Relaxed structures from a DFT study of an N vacancy near the interface of Al2SiO5 on GaN(0001)

They can include metastable forms and reference structures, such as a clean host or a free molecule. Learned potentials proposed many of the starting structures, and made any amorphous part.

A periodic cell (Al30Ga75H4N74O76Si15, charge +3), relaxed in r2SCAN:
274
Lattice="11.4785 0 0 -0.4415 11.47 0 0.5053 -0.5656 23.5528" pbc="T T T"
N 3.586 0.921 0.04
N 0.988 10.13 0.041
N 0.467 1.66 0.059
N 2.696 3.955 0.081
N 8.07 5.546 0.088
N 10.273 7.838 0.053
N 7.234 8.61 0.065
N 9.377 10.866 0.092
Ga 8.451 0.702 0.533
Ga 5.382 1.494 0.498
Ga 3.636 7.53 0.544
Ga 7.563 3.737 0.579
Ga 4.508 4.512 0.572
Ga 1.406 5.283 0.613
Ga 9.876 5.997 0.601
Ga 6.698 6.824 0.635
Ga 0.574 8.323 0.647
Ga 5.842 9.833 0.576
Ga 2.808 10.553 0.597
Ga 2.243 2.188 0.69
Ga 10.697 3 0.666
Ga 8.942 9.071 0.731
Ga -0.333 11.375 0.718
N 8.469 0.674 2.513
N 5.396 1.439 2.495
N 7.594 3.734 2.544
N 3.617 7.549 2.545
N 5.847 9.873 2.548
N 2.293 2.183 2.628
N 10.693 2.971 2.614
N 4.512 4.488 2.557
N 1.424 5.284 2.578
N 9.828 6.027 2.573
N 6.724 6.801 2.596
N 0.561 8.321 2.59
N 2.756 10.611 2.572
N -0.345 11.37 2.643
N 8.95 9.087 2.651
Ga 6.712 0.178 3.179
Ga 3.645 0.917 3.197
Ga 8.912 2.459 3.179
Ga 5.83 3.221 3.169
Ga 2.75 3.993 3.185
Ga 11.144 4.761 3.217
Ga 8.051 5.521 3.187
Ga 4.949 6.277 3.172
Ga 1.882 7.049 3.227
Ga 10.276 7.802 3.232
Ga 7.16 8.582 3.206
Ga 4.079 9.327 3.172
Ga 0.999 10.101 3.231
Ga 9.355 10.882 3.229
Ga 0.528 1.688 3.252
N 8.926 2.455 5.149
N 4.954 6.274 5.148
N 6.722 0.171 5.163
N 3.635 0.92 5.198
N 0.536 1.68 5.215
N 5.836 3.217 5.151
N 2.747 3.981 5.168
N 11.148 4.75 5.176
N 8.053 5.514 5.16
N 1.872 7.048 5.188
N 10.271 7.816 5.193
N 7.164 8.577 5.169
N 4.075 9.332 5.153
N 0.988 10.105 5.196
N 9.371 10.873 5.185
Ga 11.574 -0.109 5.832
Ga 8.499 0.677 5.785
Ga 5.406 1.447 5.771
Ga 2.299 2.209 5.787
Ga 10.688 2.971 5.786
Ga 7.604 3.731 5.765
Ga 4.513 4.5 5.77
Ga 1.432 5.263 5.795
Ga 9.822 6.026 5.783
Ga 6.715 6.787 5.773
Ga 3.647 7.546 5.791
Ga 0.557 8.323 5.824
Ga 8.928 9.084 5.8
Ga 5.836 9.841 5.775
Ga 2.755 10.585 5.792
N 8.516 0.672 7.747
N 7.601 3.721 7.744
N 9.838 6.025 7.742
N 6.713 6.779 7.743
N 5.834 9.839 7.741
N 11.568 -0.118 7.82
N 5.391 1.45 7.808
N 2.291 2.198 7.818
N 10.697 2.968 7.754
N 4.51 4.49 7.753
N 1.443 5.258 7.763
N 3.654 7.542 7.754
N 0.575 8.342 7.795
N 8.931 9.081 7.772
N 2.751 10.585 7.811
Ga 3.612 0.902 8.223
Ga 6.76 0.139 8.295
Ga 8.063 5.522 8.325
Ga 0.496 1.675 8.391
Ga 8.936 2.459 8.368
Ga 5.842 3.267 8.364
Ga 2.76 4.005 8.395
Ga 11.156 4.749 8.362
Ga 4.956 6.266 8.403
Ga 1.897 7.045 8.388
Ga 10.278 7.814 8.365
Ga 7.161 8.559 8.376
Ga 4.094 9.298 8.418
Ga 9.349 10.846 8.446
Ga 0.984 10.113 8.473
N 6.748 0.173 10.242
N 8.943 2.472 10.325
N 11.178 4.741 10.339
N 8.082 5.517 10.262
N 1.915 7.04 10.333
N 10.314 7.813 10.313
N 7.14 8.554 10.336
N 0.483 1.664 10.38
N 5.816 3.233 10.43
N 2.762 3.978 10.391
N 4.957 6.208 10.378
N 4.106 9.27 10.376
O 3.632 0.903 10.512
N 0.993 10.161 10.52
N 9.296 10.844 10.453
Ga 5.458 1.419 10.639
Ga 2.205 2.243 10.904
Ga 7.645 3.765 10.934
Ga 9.84 6.041 10.857
Ga 6.73 6.754 10.898
Ga 8.447 0.733 11.024
Ga 10.669 3.004 10.973
Ga 1.441 5.298 10.968
Ga 0.583 8.287 10.958
Ga 8.91 8.996 11.036
Ga 5.861 9.857 10.961
Ga 11.475 -0.095 11.076
Ga 4.489 4.493 11.108
Ga 3.667 7.475 11.115
Ga 2.797 10.399 11.188
H 8.976 8.568 12.508
O 6.005 10.583 12.607
O 7.857 3.899 12.745
O 9.871 5.815 12.738
O 6.853 6.396 12.692
O 2.011 2.211 12.754
O 1.009 8.157 12.769
O 8.49 1.229 12.854
O 1.242 5.415 12.882
O 3.621 6.947 12.875
O 3.356 10.059 12.886
O 11.08 0.333 12.955
O 10.936 3.182 12.954
O 4.189 3.974 13.022
Al 0.451 1.794 13.546
Al 11.169 4.887 13.485
Al 8.266 5.539 13.492
Al 3.421 2.423 13.79
Al 2.174 6.684 13.795
Al 9.5 0.196 13.881
Al 8.255 2.658 13.992
O 8.152 10.145 13.965
O 3.751 0.817 14.147
Si 6.453 10.165 14.078
Si 0.582 8.87 14.172
Al 6.341 7.045 14.281
Si 2.94 10.737 14.283
O 10.514 8.938 14.435
O 1.348 10.288 14.365
Si 4.277 4.752 14.531
O 5.965 8.685 14.47
O 8.14 7.028 14.65
O 8.85 4.351 14.842
Al 8.851 8.66 14.816
O 6.841 2.506 14.945
O 5.573 5.583 14.859
O 2.962 5.56 15.127
O 1.198 7.609 15.092
O 6.526 -0.266 15.214
O 9.452 1.351 15.23
O 0.885 1.695 15.171
O 3.897 3.275 15.28
O 11.205 5.318 15.255
O 3.541 10.377 15.802
Si 9.814 4.803 16.047
O 8.63 9.408 16.326
Al 0.139 6.826 16.43
Si 6.573 2.494 16.502
Al 1.087 0.855 16.616
Al 5.627 -0.302 16.68
O 5.227 1.579 16.84
O 0.76 10.601 16.838
O 10.18 3.441 16.867
O 9.648 6.157 16.917
Al 9.447 1.562 17.027
Al 3.582 2.504 16.969
Al 2.809 5.127 17.042
O 1.814 3.538 17.057
O 6.567 3.946 17.166
O 2.704 0.999 17.293
O 7.688 1.637 17.412
O 1.455 6.23 17.448
O 11.127 8.204 17.365
Al 2.659 10.647 17.378
O 3.879 6.656 17.715
O 6.703 6.836 17.703
O 11.316 1.438 17.837
Al 0.275 3.283 17.789
Si 8.138 9.776 17.773
O 6.523 10.176 17.751
O 4.019 3.982 17.87
Si 0.362 9.47 17.961
O 9.351 -0.173 18.136
Al 8.417 6.769 18.234
O 1.997 9.095 18.198
O 4.204 10.831 18.202
Si 5.329 6.953 18.528
Al 2.408 7.378 18.502
Al 5.628 4.154 18.62
O 8.471 8.506 18.724
Al 10.696 0.211 19.241
O 9.173 2.544 19.194
O 11.32 4.121 19.234
O 8.815 5.308 19.233
Al 5.44 10.104 19.228
O 11.193 10.259 19.171
Al 7.544 1.739 19.34
O 4.959 8.353 19.266
O 6.227 2.847 19.614
Si 9.72 4.064 19.642
O 5.436 5.653 19.558
O 7.087 0.098 19.952
O 2.043 6.967 20.086
O 10.651 0.928 20.903
O 5.34 10.055 21.09
O 1.715 -0.387 21.288
O 7.713 2.012 21.287
O 1.419 2.557 21.278
O 10.045 3.744 21.26
O 2.318 4.728 21.304
O 9.36 7.331 21.277
O 8.039 9.874 21.331
O 4.627 2.64 21.393
O 11.669 5.985 21.439
O 6.347 7.535 21.357
O 0.229 8.63 21.44
O 2.928 9.053 21.363
Si 6.259 2.953 21.503
Al 0.433 4.22 21.517
O 6.712 4.497 21.493
Al 5.689 5.899 21.52
Si 2.451 6.348 21.511
O 4.067 6.69 21.499
Si 6.753 10.818 21.48
Al 4.608 8.461 21.55
Al 9.436 2.104 21.661
Al 7.922 8.164 21.726
Al 0.829 0.988 21.753
Al 3.052 3.205 21.781
Si 10.848 7.304 21.839
Si 1.508 9.582 21.813
H 4.043 0.35 22.572
H 8.525 4.984 22.62
H 9.882 10.225 22.625
N 7.18 -0.337 23.26
N 6.326 2.687 23.406
N 2.311 6.514 23.366
N 9.458 1.916 23.506
N 11.679 4.152 23.489
N 5.477 5.717 23.536
N 4.624 8.739 23.512

A periodic cell (Al30Ga75H4N74O76Si15, charge +3), relaxed in r2SCAN:
274
Lattice="11.4785 0 0 -0.4415 11.47 0 0.5053 -0.5656 23.5528" pbc="T T T"
N 3.57 0.917 0.039
N 0.981 10.133 0.039
N 0.451 1.662 0.075
N 2.671 3.959 0.08
N 8.043 5.547 0.095
N 10.265 7.841 0.066
N 7.219 8.587 0.06
N 9.363 10.861 0.086
Ga 8.444 0.714 0.502
Ga 5.368 1.478 0.493
Ga 7.548 3.726 0.548
Ga 3.611 7.522 0.52
Ga 10.664 3.011 0.633
Ga 4.478 4.511 0.57
Ga 1.389 5.294 0.605
Ga 9.854 5.995 0.592
Ga 6.667 6.814 0.63
Ga 0.57 8.323 0.644
Ga 5.833 9.821 0.557
Ga 2.798 10.549 0.585
Ga 2.226 2.19 0.683
Ga 8.919 9.07 0.723
Ga -0.352 11.37 0.707
N 8.443 0.678 2.489
N 5.368 1.434 2.495
N 7.567 3.733 2.521
N 3.585 7.55 2.53
N 5.819 9.869 2.53
N 2.265 2.186 2.626
N 10.655 2.976 2.59
N 4.478 4.494 2.551
N 1.393 5.291 2.574
N 9.794 6.032 2.565
N 6.688 6.801 2.593
N 0.532 8.325 2.586
N 8.916 9.091 2.645
N 2.729 10.612 2.568
N -0.378 11.37 2.633
Ga 5.803 3.229 3.135
Ga 4.055 9.322 3.147
Ga 6.691 0.17 3.151
Ga 3.614 0.917 3.179
Ga 0.486 1.694 3.216
Ga 8.877 2.46 3.158
Ga 2.717 4.003 3.161
Ga 11.11 4.763 3.192
Ga 8.016 5.519 3.163
Ga 4.912 6.282 3.159
Ga 1.853 7.056 3.214
Ga 10.243 7.806 3.212
Ga 7.125 8.583 3.192
Ga 0.966 10.105 3.208
Ga 9.319 10.888 3.21
N 6.689 0.16 5.135
N 8.877 2.452 5.132
N 5.797 3.236 5.114
N 2.704 3.998 5.142
N 8.007 5.517 5.138
N 4.904 6.281 5.137
N 4.039 9.327 5.131
N 3.592 0.926 5.208
N 0.484 1.689 5.184
N 11.103 4.751 5.153
N 1.831 7.06 5.179
N 10.225 7.822 5.175
N 7.111 8.588 5.159
N 0.94 10.112 5.175
N 9.326 10.883 5.169
Ga 5.399 1.461 5.701
Ga 2.234 2.239 5.721
Ga 7.562 3.735 5.742
Ga 4.471 4.505 5.747
Ga 9.775 6.029 5.746
Ga 6.669 6.793 5.741
Ga 2.711 10.562 5.738
Ga 11.527 -0.098 5.801
Ga 8.45 0.678 5.778
Ga 10.633 2.975 5.759
Ga 1.384 5.273 5.764
Ga 3.604 7.554 5.787
Ga 0.508 8.331 5.799
Ga 8.878 9.092 5.767
Ga 5.783 9.848 5.78
N 5.366 1.466 7.715
N 10.637 2.965 7.727
N 7.545 3.72 7.72
N 4.453 4.495 7.727
N 1.384 5.265 7.729
N 9.781 6.027 7.703
N 6.653 6.79 7.706
N 8.863 9.091 7.736
N 11.515 -0.096 7.785
N 8.443 0.671 7.751
N 2.236 2.224 7.784
N 3.595 7.559 7.759
N 0.518 8.364 7.772
N 5.746 9.854 7.762
N 2.706 10.595 7.774
Ga 3.587 0.932 7.91
Ga 6.67 0.164 8.315
Ga 5.777 3.253 8.342
Ga 11.098 4.747 8.319
Ga 7.999 5.528 8.268
Ga 1.828 7.049 8.348
Ga 10.208 7.822 8.3
Ga 7.092 8.569 8.344
Ga 0.45 1.689 8.362
Ga 8.878 2.461 8.352
Ga 2.704 4.026 8.369
Ga 4.907 6.269 8.37
Ga 0.942 10.15 8.433
Ga 9.301 10.849 8.404
Ga 4.004 9.312 8.466
N 8.012 5.537 10.202
N 10.207 7.808 10.247
N 6.644 0.171 10.257
N 0.414 1.69 10.345
N 8.862 2.46 10.337
N 5.741 3.244 10.328
N 11.108 4.727 10.277
N 4.915 6.201 10.343
N 1.814 7.057 10.298
N 7.049 8.563 10.289
N 2.691 4.059 10.379
N 0.928 10.198 10.427
N 9.273 10.826 10.41
N 3.959 9.239 10.468
Ga 9.774 6.031 10.786
Ga 0.445 8.312 10.827
Ga 7.576 3.819 10.863
Ga 6.679 6.771 10.887
Ga 8.437 0.66 10.979
Ga 1.923 2.52 11.028
Ga 10.581 3.016 10.994
Ga 1.304 5.364 10.987
Ga 8.815 8.994 11
Ga 5.743 9.829 10.954
Ga 11.447 -0.082 11.058
Ga 5.731 1.532 11.08
Ga 4.459 4.504 11.096
Ga 3.594 7.388 11.073
Ga 2.509 9.956 11.537
H 8.905 8.535 12.45
O 1.175 8.659 12.54
O 9.799 5.719 12.607
O 6.106 10.41 12.594
O 2.304 1.964 12.708
O 7.598 3.842 12.718
O 6.853 6.402 12.668
O 8.411 1.084 12.838
O 11.139 0.342 12.917
O 5.557 1.807 12.876
O 11.175 3.142 12.854
O 1.082 5.483 12.878
O 3.52 6.966 12.852
O 4.162 4.112 12.955
O 3.403 10.572 12.966
Al 7.249 2.278 13.497
Al 8.252 5.459 13.478
Al 0.627 1.74 13.575
Al 3.931 2.233 13.633
Al 10.999 4.815 13.581
Al 9.561 0.154 13.898
Al 2.238 6.432 13.867
O 8.226 10.062 13.974
Si 0.68 8.881 14.092
Si 6.538 10.082 14.083
Al 6.413 7.049 14.287
O 10.597 8.798 14.271
Si 4.381 4.716 14.506
O 1.423 10.236 14.537
Si 2.947 10.845 14.498
O 8.188 6.999 14.6
O 5.975 8.657 14.561
O 3.519 0.948 14.727
O 9.21 4.478 14.665
O 5.642 5.593 14.845
Al 8.958 8.595 14.803
O 1.282 7.553 14.893
O 6.595 -0.268 15.148
O 7.358 2.501 15.144
O 3.015 5.395 15.147
O 0.913 1.792 15.218
O 4.285 3.205 15.154
O 11.357 5.35 15.325
O 9.822 0.781 15.442
O 3.672 10.324 15.901
Si 9.916 4.823 16.063
Al 0.256 6.854 16.349
O 8.708 9.244 16.348
Si 6.882 2.462 16.634
Al 5.772 -0.401 16.677
Al 1.245 1.08 16.713
O 5.538 1.499 16.83
Al 3.949 2.351 16.76
O 9.675 6.179 16.926
O 10.156 3.486 16.951
O 0.911 10.796 16.962
Al 9.604 1.218 17.051
Al 2.779 5.01 17.081
O 11.274 8.329 17.126
O 1.674 3.584 17.162
O 6.722 3.91 17.264
O 2.891 1.101 17.383
O 1.533 6.286 17.4
Al 2.773 10.732 17.468
O 7.932 1.601 17.58
O 4.094 3.868 17.714
O 3.93 6.579 17.698
O 6.729 6.797 17.687
O 6.624 10.107 17.727
Si 8.235 9.666 17.783
Al 11.655 3.325 17.92
Si 0.489 9.517 17.893
O 11.338 1.443 17.963
O 9.475 -0.327 18.191
Al 8.436 6.723 18.208
O 2.107 9.113 18.154
O 4.343 10.859 18.242
Si 5.358 6.898 18.509
Al 2.503 7.393 18.458
Al 5.632 4.088 18.618
O 8.523 8.425 18.774
O 4.99 8.314 19.229
Al 5.538 10.051 19.229
O 11.285 10.138 19.183
Al 10.805 0.096 19.309
O 8.785 5.331 19.283
Al 7.561 1.704 19.437
O 11.291 4.156 19.404
O 5.429 5.594 19.544
O 9.149 2.575 19.556
O 6.194 2.769 19.627
Si 9.678 4.134 19.791
O 7.182 0.02 19.949
O 2.068 6.986 20.029
O 10.662 0.882 20.928
O 5.379 10.01 21.082
O 1.717 -0.367 21.294
O 1.389 2.561 21.297
O 2.321 4.719 21.27
O 9.382 7.265 21.304
O 6.343 7.486 21.347
O 7.617 1.916 21.376
O 4.585 2.585 21.413
O 10.01 3.861 21.411
O 2.926 9.07 21.355
O 8.065 9.817 21.37
Si 6.208 2.902 21.536
Al 0.428 4.235 21.493
O 6.665 4.445 21.495
Al 5.652 5.864 21.505
O 0.32 6.05 21.481
Si 2.386 6.348 21.474
O 4.032 6.681 21.49
Al 4.595 8.439 21.545
O 0.213 8.659 21.458
Si 6.786 10.777 21.494
Al 9.4 2.139 21.562
Al 7.926 8.101 21.717
Al 0.814 0.993 21.776
Al 3.024 3.198 21.779
Si 1.508 9.597 21.809
Si 10.869 7.32 21.861
H 4.025 0.356 22.57
H 8.514 4.989 22.628
H 9.864 10.216 22.62
N 7.173 -0.361 23.267
N 6.288 2.679 23.435
N 2.301 6.517 23.364
N 9.441 1.92 23.45
N 11.673 4.168 23.49
N 5.453 5.707 23.528
N 4.611 8.732 23.504

A periodic cell (Al30Ga75H4N74O76Si15, charge +3), relaxed in r2SCAN:
274
Lattice="11.4785 0 0 -0.4415 11.47 0 0.5053 -0.5656 23.5528" pbc="T T T"
N 3.571 0.94 0.047
N 0.453 1.68 0.105
N 2.671 3.982 0.095
N 8.043 5.554 0.083
N 10.259 7.846 0.077
N 7.21 8.607 0.071
N 0.967 10.145 0.059
N 9.361 10.875 0.106
Ga 5.366 1.506 0.507
Ga 3.588 7.548 0.54
Ga 8.443 0.712 0.559
Ga 7.545 3.75 0.593
Ga 4.479 4.529 0.593
Ga 1.385 5.322 0.622
Ga 9.845 6.012 0.622
Ga 6.663 6.83 0.641
Ga 5.814 9.826 0.585
Ga 2.789 10.568 0.607
Ga 2.232 2.211 0.711
Ga 10.684 3.023 0.696
Ga 0.563 8.336 0.669
Ga 8.915 9.08 0.743
Ga -0.351 11.386 0.745
N 8.45 0.69 2.526
N 5.381 1.456 2.496
N 7.575 3.749 2.55
N 3.592 7.572 2.547
N 5.822 9.888 2.55
N 2.277 2.204 2.641
N 10.673 2.991 2.632
N 4.492 4.507 2.568
N 1.402 5.306 2.587
N 9.801 6.044 2.584
N 6.698 6.816 2.599
N 0.538 8.341 2.609
N 2.737 10.629 2.577
N 8.924 9.105 2.662
N -0.366 11.387 2.665
Ga 6.692 0.189 3.191
Ga 3.628 0.934 3.209
Ga 8.891 2.475 3.197
Ga 5.811 3.237 3.182
Ga 2.727 4.014 3.198
Ga 11.123 4.781 3.23
Ga 8.023 5.538 3.199
Ga 4.922 6.303 3.183
Ga 1.862 7.072 3.242
Ga 10.252 7.821 3.244
Ga 7.132 8.6 3.218
Ga 4.056 9.347 3.189
Ga 0.984 10.121 3.249
Ga 9.333 10.898 3.25
Ga 0.511 1.708 3.268
N 6.703 0.182 5.166
N 3.618 0.939 5.194
N 0.52 1.702 5.225
N 8.907 2.469 5.161
N 5.819 3.237 5.152
N 2.726 4.003 5.172
N 11.126 4.766 5.181
N 8.027 5.535 5.163
N 4.929 6.308 5.155
N 1.855 7.074 5.201
N 10.245 7.834 5.201
N 7.132 8.604 5.179
N 4.055 9.362 5.168
N 0.972 10.128 5.21
N 9.347 10.896 5.201
Ga 11.555 -0.087 5.837
Ga 8.467 0.696 5.81
Ga 5.389 1.46 5.783
Ga 2.288 2.226 5.798
Ga 10.668 2.987 5.799
Ga 7.588 3.748 5.776
Ga 4.497 4.527 5.767
Ga 1.41 5.285 5.796
Ga 9.798 6.039 5.784
Ga 6.694 6.813 5.783
Ga 3.626 7.584 5.813
Ga 0.532 8.346 5.831
Ga 8.897 9.105 5.804
Ga 5.81 9.867 5.815
Ga 2.737 10.617 5.82
N 7.598 3.738 7.745
N 4.5 4.532 7.734
N 9.814 6.027 7.734
N 6.699 6.815 7.75
N 11.549 -0.095 7.82
N 8.479 0.691 7.777
N 5.383 1.461 7.772
N 2.284 2.221 7.815
N 10.681 2.979 7.768
N 1.415 5.286 7.757
N 3.632 7.598 7.784
N 0.54 8.362 7.799
N 8.894 9.102 7.766
N 5.801 9.866 7.796
N 2.727 10.625 7.832
Ga 3.623 0.941 8.286
Ga 5.821 3.27 8.338
Ga 8.038 5.543 8.325
Ga 10.23 7.819 8.34
Ga 6.719 0.175 8.372
Ga 0.492 1.693 8.391
Ga 8.924 2.473 8.392
Ga 2.747 4.038 8.359
Ga 11.136 4.762 8.373
Ga 4.941 6.309 8.394
Ga 1.871 7.069 8.382
Ga 7.138 8.588 8.414
Ga 9.33 10.864 8.43
Ga 4.053 9.355 8.484
Ga 0.96 10.132 8.471
N 6.712 0.19 10.325
N 5.809 3.268 10.302
N 2.762 4.03 10.342
N 8.056 5.547 10.264
N 1.884 7.066 10.325
N 10.239 7.795 10.263
O 3.634 0.967 10.374
N 0.499 1.67 10.391
N 8.945 2.474 10.38
N 11.169 4.739 10.351
N 4.936 6.298 10.368
N 7.126 8.582 10.389
N 9.295 10.85 10.42
N 4.029 9.383 10.505
N 0.954 10.161 10.525
Ga 2.229 2.29 10.828
Ga 5.479 1.485 10.883
Ga 7.606 3.797 10.865
Ga 9.819 6.032 10.879
Ga 6.717 6.779 10.943
Ga 0.504 8.288 10.892
Ga 8.459 0.698 11.006
Ga 10.691 2.994 11.015
Ga 4.521 4.541 10.981
Ga 1.433 5.316 10.958
Ga 8.917 9.011 11.042
Ga 5.844 9.88 11.037
Ga 11.453 -0.095 11.071
Ga 3.615 7.538 11.099
Ga 2.717 10.601 11.202
H 9.172 8.767 12.547
O 0.397 7.8 12.645
O 2.278 2.182 12.699
O 7.555 3.79 12.714
O 9.783 5.579 12.715
O 6.819 6.372 12.732
O 5.477 1.721 12.757
O 5.908 10.284 12.789
O 11.064 0.357 12.937
O 8.348 1.016 12.907
O 4.26 4.11 12.889
O 1.304 5.297 12.878
O 3.548 7.144 12.884
O 3.235 -0.234 12.954
O 11.164 3.076 12.99
Al 7.135 2.223 13.413
Al 3.92 2.295 13.353
Al 0.701 1.671 13.459
Al 11.186 4.799 13.475
Al 8.185 5.376 13.551
Al 2.319 6.427 13.822
Al 9.516 0.18 14.009
Si 0.39 8.376 14.114
O 0.858 9.889 14.058
O 8.196 10.023 14.164
Si 6.456 10.015 14.255
Al 6.337 6.972 14.357
Si 2.055 10.913 14.366
Si 4.403 4.55 14.469
O 8.082 6.957 14.703
O 1.624 0.865 14.813
O 5.969 8.579 14.787
O 8.72 4.439 14.942
O 5.641 5.428 14.895
O 4.034 2.976 15.016
O 1.392 7.398 14.99
O 10.563 8.042 14.995
Al 8.844 8.495 15.034
O 7.005 2.453 15.066
O 3.101 5.351 15.091
O 11.201 5.21 15.223
O 6.554 -0.321 15.327
O 9.915 0.907 15.528
O 3.066 10.505 15.518
Si 9.791 4.756 16.03
Al 11.524 6.792 16.319
O 8.885 9.303 16.527
Si 6.63 2.547 16.572
Al 1.194 0.911 16.652
O 1.62 2.818 16.682
O 0.428 10.642 16.691
Al 3.548 2.382 16.811
O 10.166 3.371 16.834
O 5.275 1.67 16.884
Al 3.059 5.378 16.92
Al 6.326 -0.037 16.997
O 9.754 6.129 16.961
Al 9.545 1.387 17.169
O 6.65 3.96 17.276
O 1.463 5.975 17.273
Al 3.031 10.66 17.261
O 2.824 0.836 17.393
O 7.621 1.407 17.432
O 3.915 3.964 17.627
O 3.852 6.813 17.624
O 0.224 8.028 17.631
Al 0.263 3.206 17.704
O 6.717 6.845 17.791
Si 0.53 9.6 17.896
O 6.805 10.085 17.937
O 11.354 1.397 17.954
Si 8.395 9.665 17.976
O 2.195 9.305 18.079
O 4.56 10.837 18.053
O 9.463 -0.252 18.338
Al 8.449 6.678 18.272
Al 2.038 7.428 18.315
Si 5.284 6.968 18.528
Al 5.518 4.102 18.609
O 8.668 8.352 18.873
O 9.161 2.5 19.104
O 11.359 4.091 19.135
O 8.826 5.226 19.236
O 11.372 10.235 19.204
Al 10.867 0.181 19.321
O 4.985 8.348 19.315
Al 5.558 10.023 19.266
Al 7.546 1.761 19.453
O 5.256 5.609 19.485
O 6.159 2.807 19.603
Si 9.774 4.002 19.571
O 2.029 6.985 19.944
O 7.11 0.131 20.05
O 10.674 0.928 20.959
O 5.333 10.045 21.102
O 10.113 3.717 21.196
O 1.715 -0.356 21.336
O 7.745 2.138 21.286
O 1.416 2.576 21.317
O 2.303 4.745 21.267
O 9.349 7.237 21.339
O 8.008 9.81 21.333
O 4.601 2.657 21.411
Si 2.345 6.388 21.419
O 6.315 7.497 21.36
O 2.871 9.036 21.359
Si 6.227 2.984 21.533
Al 0.45 4.231 21.55
O 6.635 4.531 21.453
O 0.29 6.044 21.455
O 3.988 6.706 21.473
Al 4.557 8.457 21.529
O 0.177 8.663 21.47
Si 6.75 10.783 21.527
Al 5.594 5.904 21.552
Al 9.465 2.119 21.7
Al 7.902 8.099 21.731
Al 0.838 1.015 21.814
Al 3.038 3.24 21.8
Si 1.475 9.6 21.834
Si 10.842 7.315 21.873
H 4.02 0.373 22.579
H 8.502 5.006 22.615
H 9.871 10.236 22.639
N 7.177 -0.327 23.274
N 6.307 2.705 23.408
N 2.279 6.535 23.358
N 9.447 1.933 23.532
N 11.654 4.174 23.497
N 5.435 5.73 23.541
N 4.597 8.752 23.499
